First-principles data

HSE06 hybrid DFT predicts that C₉H₁₂O₅ [P-1, No. 2] has a calculated E_gap of 6.2 eV. HSE06 hybrid DFT predicts that CsCu2H3 [Cmcm] has a calculated E_gap of 2.6 eV. r2SCAN meta-GGA gives AuAs₂Te [P2/m, No. 10] a calculated E_gap of 0.0 eV. HSE06 hybrid DFT gives La₃Y₂TaN₆ [C2/m, No. 12] a calculated E_gap of 0.0 eV.